Simulation summary

Within DFT-PBEsol, HfPdCu (space group I4mm, #107) is found to have a frequency of the lowest Γ-point optical mode (negative values denote imaginary frequencies) of 140.7 1/cm.
MgRh4Se8 (space group F-43m, #216) was studied in PET-MAD-S 1.6 (machine-learned potential), where its frequency of the lowest Γ-point optical mode (negative values denote imaginary frequencies) equals 70.22 1/cm.
Ti2In2N (space group R-3m, #166) was studied in DFT-PBEsol, where its frequency of the lowest Γ-point optical mode (negative values denote imaginary frequencies) equals 55.27 1/cm.
MnGaSn (space group I4/mmm) was studied in DFT-r2SCAN (remark: doubtful), where its frequency of the lowest Γ-point optical mode (negative values denote imaginary frequencies) equals 77.02 1/cm.
Within MACE-MPA-0 (machine-learned potential), Sc3ZnN (space group Cmcm) is found to have a frequency of the lowest Γ-point optical mode (negative values denote imaginary frequencies) of 92.07 1/cm.
Within SevenNet-0 (machine-learned potential), Hf3Fe2Cu (space group P4/mmm, #123) is found to have a frequency of the lowest Γ-point optical mode (negative values denote imaginary frequencies) of 51.67 1/cm.
Within PET-OMat-S (machine-learned potential), V2Ru (space group P-3m1) is found to have a frequency of the lowest Γ-point optical mode (negative values denote imaginary frequencies) of 209.7 1/cm.
Within MACE-MPA-0 (machine-learned potential), TiNiGe2 (space group P4/nmm, #129) is found to have a frequency of the lowest Γ-point optical mode (negative values denote imaginary frequencies) of 84.66 1/cm.